{"formula": "Rb2NdSmS4", "sg": "P2/m", "xc": "r²SCAN+rVV10", "electron density-of-states effective mass [m₀]": 1.2, "effective density of states in the conduction band at room temperature [per cm³]": 3.2e+19, "spacing of the two lowest CBs [eV]": 0.01, "effective hole mass [m₀]": 0.92, "hole density-of-states effective mass [m₀]": 1.8, "N_V (300 K) [per cm³]": 6e+19}
{"formula": "Cs2KYAs2", "sg": "Ibam", "xc": "r²SCAN+rVV10", "m_e* [m₀]": 0.40}
{"formula": "NiPSe3", "sg": "C2/m", "xc": "r²SCAN+rVV10", "in-plane effective electron mass m*_e,∥ [m₀]": 1.5, "electron density-of-states effective mass [m₀]": 2.4, "effective density of states in the conduction band at room temperature [per cm³]": 9.2e+19, "energy of the next same-spin conduction band above the lowest conduction band [eV]": 0.06, "effective hole mass [m₀]": 1.5, "hole mass m_h along the layers [m₀]": 1.5}
{"formula": "CsMn2GeI8", "sg": "C2/m", "xc": "r²SCAN+U+rVV10", "average Cs Bader charge [e]": 0.85, "average Mn Bader charge [e]": 1.16, "average Ge Bader charge [e]": 0.82, "average I Bader charge [e]": -0.50}
{"formula": "Sc6Sn2Sb", "sg": "P-62m", "xc": "DFT-r2SCAN", "cell volume per atom [Å³ per atom]": 23.9}
{"formula": "CuFeTeO6", "sg": "P4_2nm", "xc": "r²SCAN+U", "E above hull [meV/atom]": 46, "crystal density [g cm⁻³]": 6.01, "E_form (SOC) [eV per atom]": -1.141}
{"formula": "CaPdPb", "sg": "Pnma", "xc": "DFT-r2SCAN", "Drude plasma frequency [eV]": 3.66, "rms Fermi velocity ⟨v_F²⟩^(1/2) [×10⁵ m/s]": 5.30, "product of electrical resistivity ρ and carrier mean free path λ [×10⁻¹⁶ Ω m²]": 21.1, "min. plasma freq. [eV]": 3.29, "max. plasma freq. [eV]": 3.86, "ρ × λ (best axis) [×10⁻¹⁶ Ω m²]": 18.7}
{"formula": "Rb3As5O9", "sg": "P31m", "xc": "DFT-HSE06", "calculated direct band gap [eV]": 4.39, "calculated electronic band gap E_g with SOC included [eV]": 4.35}
{"formula": "FePt4", "sg": "R-3m", "xc": "DFT-r2SCAN", "logarithmic volume derivative of the magnetic moment": 0.69, "modulus of hydrostatic compression [GPa]": 246}
{"formula": "BaNi", "sg": "P6_3/mmc", "xc": "r²SCAN+rVV10", "shear modulus G [GPa]": 6.2, "modulus of elasticity in tension [GPa]": 17.1, "Poisson's ratio (μ)": 0.37, "crystal density [g cm⁻³]": 5.10, "modulus of hydrostatic compression [GPa]": 20.0, "universal anisotropy": 23}
{"formula": "YCu8Al4", "sg": "I4/mmm", "xc": "DFT-r2SCAN", "colour parameter L*": 81, "CIE 1976 a* coordinate": 4, "CIELAB yellow-blue coordinate b*": 8, "CIELAB chroma C*": 9}
{"formula": "Gd3Co3Ga", "sg": "Cmcm", "xc": "DFT-r2SCAN", "remark": "metallic, and in good metals electrons carry most of the heat", "ratio of bulk modulus to shear modulus": 3.43, "P-wave velocity V_P [km/s]": 3.48, "transverse elastic wave velocity v_t [km/s]": 1.59, "average sound velocity [km/s]": 1.79, "Debye characteristic temperature [K]": 198, "κ_min [W/m-K]": 0.51}